DFT results

Task: estimate the r²SCAN result for La on Zr's site next to a vacancy of O in monoclinic ZrO2 (P21/c) (charge +1, on the O site with 3 Zr at 2.05 to 2.16 Å) (remark: such values missed their lab check, which had only other elements).
Answer: initial-state Zr 3d binding-energy shift from the perfect crystal (one atom 2.8 Å from the defect's centre) 0.06 eV, initial-state Zr 3d binding-energy shift from the perfect crystal (one atom 3.1 Å from the defect's centre) 0.34 eV, initial-state Zr 3d binding-energy shift from the perfect crystal (one atom 4.0 Å from the defect's centre) -0.02 eV and initial-state Zr 3d binding-energy shift from the perfect crystal (one atom 5.1 Å from the defect's centre) 0.39 eV